Computed values

Zr in Cu at 750 °C and −1.5 GPa / LDA (remark: positive pressure is hydrostatic tension) / exchange barrier: 0.137 eV / solute's relaxation volume: 11.5 Å³ / attempt frequency: 4.95 THz / log10 of the solute's D in cm²/s: -10.62